crystal; space group; method; remark; energy of mixing from LaY3Se4 and LaBi3Se4 in the Pm-3m structure [meV/atom]
tetragonal LaY₂BiSe₄ (lanthanum yttrium bismuth selenide); P4/mmm, #123; PET-OMat-S (machine-learned potential); doubtful: the cell and its end members may not have kept one structure; 75.90